Calculations on a Cu-on-Pt substitution (4-fold site) in Pt3MnSr2Si4 (C222, no. 21) (1 in every 9 substituted) with PET-OMat-S (machine-learned potential) yield an energy of substitution of 1.59 eV.
Calculations on a Co-on-Rh substitution in In2RhLa (Cmcm, no. 63) (1 in every 8 substituted) with GGA-PBEsol yield an energy of substitution of 1.23 eV.
Calculations on a Se-on-P substitution in a sheet of germanium phosphide (GeP) (1 in every 24 substituted) with r²SCAN yield an energy of substitution of 0.68 eV.
Calculations on a Mg-on-Pd substitution (site 2 of 3) in vysotskite (palladium sulfide) (1 in every 16 substituted) with GGA-PBEsol yield an energy of substitution of -1.28 eV.
With vdW-DF3-opt2, we obtain for a Zr-on-La substitution (3-fold site) in Pt2La7Te2 (Imm2, no. 44) (1 in every 21 substituted) (remark: doubtful: it includes the strain energy of another functional's geometry) an energy of substitution of 1.62 eV.
Calculations on an Au-on-Ag substitution in AgZr4 (I4/mmm, no. 139) (1 in every 5 substituted) with r²SCAN yield an energy of substitution of -1.10 eV.
Calculations on Pb substituting for Sn in Y6NiSn2 (P-62m) (1 in 6) with DFT-LDA (remark: doubtful: it includes the strain energy of another functional's geometry) yield an energy of substitution of 0.40 eV.
Calculations on a Sb-on-Se substitution in In2CuAsSe2 (I-4m2, no. 119) (1 in every 10 substituted) with GGA-PBEsol yield an energy of substitution of 1.39 eV.
With r2SCAN+SOC, we obtain for a Ti-on-Ta substitution (6-fold site) in ZnTa3C2 (P6_3/mmc, no. 194) (1 in every 24 substituted) an energy of substitution of -0.94 eV.
With MACE-MPA-0 (machine-learned potential), we obtain for a Sn-on-As substitution in In2La5As (I4/mcm, no. 140) (1 in every 4 substituted) an energy of substitution of 0.69 eV.
Calculations on V substituting for Ti in Nb3TiC2Ge2 (P3m1) (1 in 4) with PET-OMat-S (machine-learned potential) yield an energy of substitution of 0.85 eV.
Calculations on Fe substituting for Zn in ZnTe (P6422) (1 in 12) with HSE yield an energy of substitution of 0.48 eV.